First-principles data

[r²SCAN] F6 Ge1 Sr1(001) (#225), 12.6 Å thick film: electron affinity (EA) = 2.38 eV
[r²SCAN] scandium gallium aluminum nitride Sc2Ga3AlN6 (#12), (100) surface, 13.6 Å thick film: electron affinity (EA) = 2.91 eV
[MGGAC] cadmium telluride CdTe (#136), (101) surface, 11.9 Å thick film: electron affinity (EA) = 3.56 eV [measured: CdTe (F-43m): electron affinity 4.28 eV (p-type)]
[HISS] CaBiO3 (P21/c), (010) surface, 6.0 Å film: electron affinity (EA) = 3.97 eV
[HSE] Ag1 F1 Pb1 Se1(100) (#129), 4.1 Å thick film: electron affinity (EA) = 2.81 eV
[r2SCAN+SOC] mercury thallium chloride HgTlCl (#129), (100) surface, 4.4 Å thick film: electron affinity (EA) = 3.11 eV
[r²SCAN] Ca6 Se1 Te5(010) (#12), 19.8 Å thick film: electron affinity (EA) = 2.90 eV
[optPBE-vdW] beta-PbO2 (P42/mnm), (001) surface, 6.8 Å film: electron affinity (EA) = 6.86 eV
[rev-vdW-DF2] Ge1 Si2 Sn1(100) (#40), 6.0 Å film with H-terminated surfaces: electron affinity (EA) = 3.59 eV
[rVV10] In4 S1 Se3 (#6), 2D slab, 1-layer (remark: doubtful): electron affinity (EA) = 4.75 eV
[SG4] Hf1 S3 Se3 Zr2, 2D slab: electron affinity (EA) = 5.06 eV
[LDA] Sb2 Te3 (#164), 2D slab, 1-layer: electron affinity (EA) = 4.57 eV